aqueous-phase [Ce(C2H7O7P2)(H2O)6]2+ (square antiprismatic, doublet, ligand bound by 2 phosphoryl O, protonated at alcohol O and phosphoryl O ×3; ligand, in any protonation state: 1-hydroxyethane-1,1-diphosphonate) was studied in B3LYP-D4/C-PCM with 12 explicit outer waters, where its mean bond length from Ce to the ligand's phosphoryl O equals 2.434 Å, its mean bond length from Ce to water equals 2.621 Å, its number of hydrogen bonds donated to the outer waters equals 14 and its number of hydrogen bonds accepted from the outer waters equals 6.